3C-silicon carbide in #216 was studied in PBEsol, where its total-energy difference E − E_R3m equals 0.90 meV per atom.